At the r2SCAN+U level, 4H-BaMnO3 [P63/mmc] shows a computed bandgap energy of 2.22 eV.